DFT results

| crystal | symmetry | case | theory | remark | vacuum work function [eV] |
|---|---|---|---|---|---|
| ReSrF6 (110) | Fm-3m | 9.2-Å-thick slab | LDA | - | 3.93 |
| WTaS3Se | - | neutral W vacancy in a sheet, cell size N_atoms = 36 | mBEEF | doubtful | 5.90 |
| ZrAu2Ga | - | (110) film, about 9 Å thick, with Ag for the outermost Au | HSE06 | doubtful: this k-mesh is coarse for a metal | 4.41 |
| Ba2As | I4/mmm | (100) surface, 9.8 Å film | HSEsol | - | 1.97 |
| ordered TaW0.2Mo0.8 (110) | P4/mmm | 6.8-Å-thick slab | r2SCAN+D3(BJ) | - | 4.76 |
| Co2Hf3Si4 | C2/m | (110) surface, 14.2 Å film | HSE03 | - | 3.72 |
| SnPd2La2 (100) | P4/mbm | 11.7-Å-thick slab | r2SCAN+SOC | - | 2.56 |
| Bi4Rh2Mg (10-11) | R-3m | 11.6-Å-thick slab | HSE06 | - | 4.10 |
| Hf2Ni2GaBi | I-42d | (100) surface, 8.5 Å film | PBEsol | - | 4.05 |
| Ag3Te2 (001) | P-42_1m | 15.4-Å-thick slab | r2SCAN+SOC | - | 5.17 |
| La2Sc2Sb2P | I4/mmm | (100) surface, 9.6 Å film | HSE06 | - | 3.16 |
| Al3CuRu2 | - | (010)-oriented slab, ~12 Å slab cut parallel to {110} of the cubic parent structure, with W occupying the outermost Ru sites | HISS | - | 4.76 |
| NiMgP (100) | P4/nmm | 11.3-Å-thick slab | r²SCAN | - | 4.21 |
| CoFe3Mn (010) | Cm | 5.9-Å-thick slab | r²SCAN | doubtful | 4.66 |
| LaY3In2 | - | (110) film, about 9 Å thick ({10-10} on the underlying hexagonal axes), with Al for the outermost In | r²SCAN | - | 3.41 |
| Rh3Ru | - | (100)-oriented slab, with a thickness of about 8 Å | PBEsol | - | 5.22 |
| CoMnGe (10-10) | P6_3/mmc | 3.5-Å-thick slab | PBEsol | - | 4.89 |
| CaHfN2 | R-3m | (10-10) surface, 9.4 Å film | PBEsol | - | 3.82 |
| Ag2RuSc3 | - | (110)-oriented slab, slab thickness of about 9 Å, surface indexed in the ordered cell | r²SCAN | - | 3.75 |
| B2 TlLa (110) | - | 8.3-Å-thick slab | r²SCAN | - | 3.27 |
| Cr2W3V3 (010) | Immm | 10.7-Å-thick slab | PBEsol | - | 4.85 |
| CoHfSi (001) | Pnma | 10.5-Å-thick slab | PBEsol | - | 3.73 |
| Y2IrGe | P21/m | (100) surface, 10.7 Å film | HSE06 | - | 3.53 |
| Ag2Sr2Ge (010) | C2/c | 11.9-Å-thick slab | HSE06 | - | 2.95 |